First-principles data

According to HSE06, Sn on Hf's site next to interstitial O in monoclinic HfO2 [P21/c] (charge -1, spin 1/2, about C1 symmetry, nucleus: Sn with 7 O at 2.03 to 2.29 Å, part of the defect, 3.62 Å from the atom with the most spin) (remark: this charge is never the stable one; the isotropic part lacks core polarization) has an isotropic ¹¹⁹Sn hyperfine coupling constant A_iso of 1.66 MHz and an anisotropic ¹¹⁹Sn hyperfine coupling constant b (A∥ = a + 2b) of -0.51 MHz.
At the HSE06 level, a vacancy of O next to interstitial H in ZrSiO4 [I41/amd] (charge -2, spin 1/2, about C1 symmetry, nucleus: O with 1 Si at 1.62 Å and 2 Zr at 2.19 to 2.21 Å, 3.71 Å from the atom with the most spin) shows a smallest-magnitude principal value of the ¹⁷O hyperfine tensor of -4.19 MHz, a ¹⁷O A-tensor eigenvalue of intermediate magnitude of -4.40 MHz, a ¹⁷O A-tensor eigenvalue of largest magnitude of -10.8 MHz and a core spin-polarisation contribution to A_iso(¹⁷O) of 1.27 MHz.
At the optB88-vdW//rev-vdW-DF2 level, the reaction Ru(hfac)2(CO)2(g) + BH3(g) → Ru(s) + BH2OC(CF3)(CHC(CF3)(O))(g) + Hhfac(g) + 2 CO(g) (Hhfac: hexafluoroacetylacetone (enol), hfac: hexafluoroacetylacetonate) (remark: this method missed its lab check, putting depositions too far uphill) shows an electronic contribution to the reaction energy of 0.59 eV, a reaction free energy at 200 °C with each gas at 1 bar of -1.10 eV, a reaction free energy at 300 °C with each gas at 1 bar of -1.45 eV and a reaction free energy at 400 °C with each gas at 1 bar of -1.78 eV.
At the HSE06 level, a Ca–Cd defect pair (Ca_Ga–Cd_Ga) in GaN (charge -1, spin 1/2, about Cs symmetry, nucleus: N with 4 Ga at 1.93 to 1.96 Å, 2.91 Å from the atom with the most spin, mean of 2 alike) shows a ¹⁴N isotropic hyperfine coupling constant of 2.81 MHz, an axial part b of the ¹⁴N hyperfine interaction (A∥ = a_iso + 2b) of 2.19 MHz, a ¹⁴N quadrupole coupling constant e²qQ/h of 0.29 MHz, a ηQ of 0.63, a N↑ − N↓ in the atom's Voronoi cell of 0.037 electrons and a s contribution to the site's PAW-sphere spin magnetisation of 0.002 electrons.